Calculated properties

Task: estimate the r2SCAN meta-GGA result for a Zn atom (bonded to 4 O; 3.55 Å from the defect) at an O vacancy holding one H (charge +1; as H on metal; the missing O was bonded to 3 In and 1 Zn; nearest metals In at 1.8 Å, In at 2.5 Å, In at 2.8 Å, In at 2.9 Å and Zn at 3.0 Å) in reduced-density amorphous InGaZnO4 (ρ = 5.53 g cm⁻³) (remark: not checked against measurements; a learned potential made the glass; without the cell's charged background, about 0.2 eV higher per unit of positive charge; with the core hole its sign may differ).
Answer: initial-state Zn 1s binding-energy shift (relative to its element's mean in the defect-free film) -0.13 eV and initial-state Zn 1s binding-energy shift (relative to the same atom without the defect) -0.08 eV